Computed values

dissociation of adsorbed TiCl2 into adsorbed TiCl and Cl on the N/Ti-terminated TiN(100) surface
functional: rev-vdW-DF2
remark: the saddle has no imaginary mode on a rigid slab
Ti-Cl separation at the saddle point for the dissociating bond: 4.03 Å
q_ads(TS), net Bader charge: -0.36 e
zero-point energy correction to the forward activation energy: -0.02 eV